Compound  Space group  Case  Method  Remark  Surface formation energy [J/m2]
V4W3  I4/mmm  (001) surface  DFT (r2SCAN)  -  3.12
sodium strontium aluminum phosphide (NaSr2AlP3)  C2/m, monoclinic  (110) facet  r2SCAN+rVV10  may be polar  0.87
gadolinium bismuth aluminum oxide (Gd8BiAl7O24)  P-1, triclinic  (201) facet  DFT (r2SCAN)  -  1.14
Ni25Si9  P-3  (01-11) surface, no spin  DFT (r2SCAN)  -  2.32
calcium-ferrite-type CaGa2O4  -  (100) facet  r2SCAN+rVV10  -  1.55
rubidium yttrium telluride (RbYTe2)  P6_3/mmc, hexagonal  (10-10) facet  DFT (r2SCAN)  -  0.37
calcium silver oxide (Ca3AgO4)  Pm-3m, cubic  (100) facet  DFT (r2SCAN)  -  0.75
rubidium silver niobium selenide (Rb2AgNbSe4)  Fddd, orthorhombic  (001) facet  r2SCAN+rVV10  -  0.19
Ac-Pd-Al compound AcPd2Al5  Immm, orthorhombic  (001) facet  DFT (r2SCAN)  -  1.41
calcium aluminum niobium oxide (Ca2AlNbO6)  P2_1/c, monoclinic  (010) facet  DFT (r2SCAN)  -  1.42
Ho2NiIn  P4/mmm  (103) surface, no spin  DFT (r2SCAN)  perhaps lowered by a distortion  1.12
potassium aluminum antimonide (K7Al2Sb5)  P2_1/m, monoclinic  (010) facet  r2SCAN+rVV10  -  0.37